Computed values

N12 predicts that TaW2Ga (space group Ama2) has a near-Fermi-level density of states (DOS, window half-width ≈ 0.2 eV) of 0.437 states/eV per atom.

DFT-LDA gives La6In2C (space group Fm-3m) a near-Fermi-level density of states (DOS, window half-width ≈ 0.2 eV) of 1.074 states/eV per atom.

HSE predicts that In4GeS3 (space group I4/mmm) (at a pressure of 1 GPa) has a near-Fermi-level density of states (DOS, window half-width ≈ 0.2 eV) of 0.222 states/eV per atom.

HSE gives Mg3Pt3Zn2 (space group Immm) (+1.5% isotropic strain within the (001) plane) a near-Fermi-level density of states (DOS, window half-width ≈ 0.2 eV) of 0.222 states/eV per atom.

r²SCAN gives Fe5Co2 (space group C2/m) a near-Fermi-level density of states (DOS, window half-width ≈ 0.2 eV) of 0.352 states/eV per atom, a spin polarization around the Fermi energy of -27.22 % and a largest local spin magnetic moment μ_spin of 2.796 Bohr magnetons.

DFT-LDA predicts that Hf3ZrN4 (space group Pm-3m) has a near-Fermi-level density of states (DOS, window half-width ≈ 0.2 eV) of 0.315 states/eV per atom.

TPSS predicts that PdGa6 (space group P4/mmm) has a near-Fermi-level density of states (DOS, window half-width ≈ 0.2 eV) of 0.334 states/eV per atom.

GGA-PBEsol predicts that CoNi5Cu4 (space group P4/mmm) (-1.6% [100] uniaxial strain) (remark: doubtful: the average over energy may be far from the value at the Fermi level itself, and can even change the other way) has a near-Fermi-level density of states (DOS, window half-width ≈ 0.2 eV) of 1.074 states/eV per atom.